First-principles data

Task: estimate the GGA-PBE result for LiAgNb$_2$N$_3$F$_3$ (C2, no. 5) (remark: doubtful: the cell and its end members may not have kept one structure).
Answer: energy of mixing ΔE$_{mix}$ (reference states: Li$_2$Nb$_2$N$_3$F$_3$ and Ag$_2$Nb$_2$N$_3$F$_3$, both in space group C2) -19.86 meV per atom